Task: estimate the ωB97M-V/SMD//B3LYP-D4 with 12 explicit outer waters result for the aqueous complexation of [Sb(OH)<sub>3</sub>] by C<sub>2</sub>H<sub>5</sub>NO<sub>2</sub> to produce [Sb(C<sub>2</sub>H<sub>4</sub>NO<sub>2</sub>)(OH)<sub>2</sub>(H<sub>2</sub>O)] (ligand, in any protonation state: glycinate) (remark: not checked against measurements, and ωB97M-V/SMD's mean absolute error on binding constants is 1.8 log units; a species may have a lower form).
Answer: logarithmic equilibrium constant log K at 25 °C -3.0 and Δ<sub>r</sub>G° at 25 °C 17.1 kJ/mol

Q: What does ωB97M-V//PBE0-D3(BJ) give for the gas-phase reaction BMe3 + HF → BMe2F + CH4?
A: The reaction enthalpy change, ΔH<sub>rxn</sub> (298 K) is -150.2 kJ/mol, the ΔG<sub>r</sub> at 298 K and 1 bar is -149 kJ/mol, the ΔG<sub>r</sub> at 500 K and 1 bar is -148 kJ/mol and the ΔG<sub>r</sub> at 700 K and 1 bar is -147 kJ/mol.

Q: What does r2SCAN+rVV10//rev-vdW-DF2 give for O<sub>2</sub>* → 2 O* on O-precovered Ru(0001) (5.9 O/nm²) (periodic surface cell of 1.02 square nanometres) (remark: the same calculation in rev-vdW-DF2 missed its lab check on clean surfaces' barriers; no saddle, as the path falls straight to the products)?
A: The E<sub>max</sub>(proposed path) − E(adsorbed reactant) is 0.06 eV and the maximum of the proposed path's energy profile (separately adsorbed products set to zero) is 3.06 eV.

Task: estimate the ωB97M-V//ωB97X-D3(BJ) result for the gas-phase dissociation IrMeCl2⁻ → IrMeCl + Cl⁻ (remark: not checked against measurements; a ground state's spin is unsure).
Answer: D(0 K) 2.80 eV

Task: estimate the B3LYP-D4/C-PCM result for the first transition state in the aqueous cleavage of the Hf-O bond of Hf(OH)3-OHf(OH)3 (a cluster model of HfO2) by HF2⁻ with NH4⁺ (3 further explicit waters, etchant at 1 mol/L, its parts already together, a path on which the metal first binds the new group; at this point: Hf-F forms).
Answer: Hf–O distance to the leaving group 2.117 angstrom, absolute value of the imaginary frequency 77 1/cm, r(Hf–F, forming) 3.125 angstrom and angle of the bond being formed to the leaving-group bond 71 degrees

Q: What does scalar-relativistic r2SCAN give for an isolated pair of neutral Rb and Y atoms (lowest electronic state found, spin-unrestricted)?
A: The number of unpaired electrons (n<sub>α</sub> − n<sub>β</sub>) at r = 0.35 Å is 0.00, the number of unpaired electrons (n<sub>α</sub> − n<sub>β</sub>) at r = 0.4 Å is 0.00, the number of unpaired electrons (n<sub>α</sub> − n<sub>β</sub>) at r = 0.45 Å is 0.00, the number of unpaired electrons (n<sub>α</sub> − n<sub>β</sub>) at r = 0.5 Å is 2, the number of unpaired electrons (n<sub>α</sub> − n<sub>β</sub>) at r = 0.6 Å is 0.00 and the number of unpaired electrons (n<sub>α</sub> − n<sub>β</sub>) at r = 0.7 Å is 0.00.

Q: What does PBE0-D3(BJ)//ωB97X-D3(BJ) give for the gas-phase dissociation Ga(OEt)2 → Ga(OEt) + OEt (remark: not checked against measurements; a structure keeps a stray imaginary mode)?
A: The bond cleavage energy at 0 K is 1.44 eV.

Task: estimate the r2SCAN result for an O atom (bonded to 4 In; to 3 In without the defect; 3.99 Å from the defect) at interstitial H (charge -1; as H on metal; nearest metals In at 1.8 Å, In at 1.9 Å, Ga at 2.8 Å, Ga at 3.2 Å and In at 3.5 Å) in amorphous In-Ga oxide (In:Ga = 3:1) (remark: not checked against measurements; a learned potential made the glass; usually not the lowest form at this charge; without the cell's charged background, about 0.2 eV higher per unit of positive charge; with the core hole its sign may differ).
Answer: initial-state O 1s core-level binding energy shift relative to the O average in the defect-free film -0.64 eV and ΔE<sub>B</sub>(O 1s, initial state) with respect to the same site in the defect-free cell 0.36 eV

Task: estimate the HISS result for Fe on the Al site (Fe<sub>Al</sub>) in α-Al<sub>2</sub>O<sub>3</sub> (#167) (spin-polarized, total moment 5 μB at charge state 0 and 4 μB at charge state -1) (remark: such values missed their lab check).
Answer: Franck–Condon energy E<sub>FC</sub> in final charge state 0, from the ground-state geometry of initial charge state -1 1.20 eV, electron–phonon coupling strength (Huang–Rhys factor) in charge state 0, from the geometry of charge state -1 14, accepting-mode phonon energy ħΩ for charge state 0, along the 0/-1 configuration coordinate 77 meV, Franck–Condon energy E<sub>FC</sub> in final charge state -1, from the ground-state geometry of initial charge state 0 1.20 eV, electron–phonon coupling strength (Huang–Rhys factor) in charge state -1, from the geometry of charge state 0 14 and accepting-mode phonon energy ħΩ for charge state -1, along the 0/-1 configuration coordinate 75 meV

Task: estimate the CCSD(T)-corrected RPA+rSE//r2SCAN+rVV10 result for NH<sub>3</sub> adsorbate on a bare β-Si<sub>3</sub>N<sub>4</sub>(0001) slab (molecular adsorbate, areal density 0.67 nm⁻²) (remark: not checked against measurements; the surface is metastable, as it has a lower form).
Answer: ΔE<sub>ads</sub> (negative means binding) -2.89 eV

Q: What does LC-ωPBE-D3(BJ)/SMD//B3LYP-D4 give for the aqueous cleavage of the Si-C bond of Si(OH)3-CH2NH2 (a cluster model of a low-k film, as made or after a plasma) by HF (3 added explicit waters, c(etchant) = 1 mol/L, along the associative path) (remark: this method missed its lab check; the change with temperature is unreliable)?
A: The base-10 logarithm of the per-bond Eyring rate in s⁻¹ at 80 °C and an etchant concentration of 1 mol L⁻¹ is -5.8.

Task: estimate the ωB97M-V//ωB97X-D3(BJ) result for the gas-phase dissociative electron attachment e⁻ + GaH2(NH2) → GaH2⁻ + NH2 (remark: not checked against measurements).
Answer: thermochemical threshold E<sub>th</sub>(0 K) 2.78 eV